DFT results

| Formula | Symmetry | System | Method | Remark | Ballistic Landauer conductance per unit width at μ − EF = -0.2 eV [G₀/nm] | Ballistic Landauer conductance per unit width at μ − EF = -0.1 eV [G₀/nm] | Ballistic Landauer conductance per unit width at μ − EF = +0.1 eV [G₀/nm] | Ballistic Landauer conductance per unit width at μ − EF = +0.2 eV [G₀/nm] |
|---|---|---|---|---|---|---|---|---|
| Al3Ir | P63/mmc | free-standing 0.83 nm thick (10-10) film, 7 atomic layers, both faces Al-terminated, 300 K, current along [1-210] | r²SCAN | not checked against measurements | 4.51 | 4.34 | 3.10 | 3.26 |